{"formula": "OH-terminated α-cristobalite SiO2(101) with 4.9 single Si-OH groups per nm²", "case": "band of the bend of OH bonded to Mg and Si (mixed with the Si-O stretch of OH bonded to Mg and Si; the lower in wavenumber of 2 such; one mode per cell) at the reacting site after the step Mg-O-H* + HfCl4 → Mg-O-HfCl3* + HCl (earlier: MgCp2 binds at O-H and loses Cp as CpH, then H2O replaces the grafted group's Cp with OH, releasing CpH), 1.6 nm² surface cell", "xc": "GGA-PBEsol", "remark": "not checked against measurements; the product may have lower forms; rough, from few k-points", "infrared intensity per cell, sum of the two in-plane polarizations [km/mol]": 150}